Cs2KNb3O9 (P3m1, no. 156) by LDA => calculated bandgap energy 2.9 eV
In3GaPAs3 (Amm2, no. 38) by AM05 (remark: doubtful: it includes the strain energy of another functional's geometry) => formation energy from the elements -0.2 eV/atom